Computed values

Task: estimate the r2SCAN result for rhombohedral YPt4CuGa2 (space group R-3m).
Answer: DOS at EF with SOC 0.33 per eV per atom

Task: estimate the r2SCAN result for orthorhombic MgIrPdZn (space group Pmmm).
Answer: DOS at EF with SOC 0.27 per eV per atom

Task: estimate the r2SCAN result for MnPt12Sb3 (space group P4/mmm).
Answer: DOS at EF with SOC 0.31 per eV per atom

Task: estimate the r2SCAN result for orthorhombic Ti2RhIr (space group Cmcm).
Answer: DOS at EF with SOC 0.41 per eV per atom and atomization energy per atom with SOC 6.13 eV per atom